BiTaSe4 [Cm] was studied in PBE+D3(BJ), where its mean spacing of the layers equals 6.123 Å.

TiSnSe4 [P2/m] was studied in PBE+D3(BJ), where its mean spacing of the layers equals 5.824 Å.

Within r²SCAN+D3(BJ), SnPt2S6 [C2/m, monoclinic] is found to have a mean spacing of the layers of 5.653 Å.

ZrSe3 [P2_1/m, monoclinic] was studied in PBE+D3(BJ), where its mean spacing of the layers equals 9.248 Å.

Within PBE+D3(BJ), TiSnS4 [P2/m, monoclinic] is found to have a mean spacing of the layers of 5.583 Å.

Within PBE+D3(BJ), TiSnS2Se2 [Pm, monoclinic] is found to have a mean spacing of the layers of 5.728 Å.

Within PBE+D3(BJ), BiVP2Br2 [Pm, monoclinic] is found to have a mean spacing of the layers of 5.742 Å.

InSb3Se2Te4 [Pm] was studied in PBE+D3(BJ), where its mean spacing of the layers equals 9.652 Å.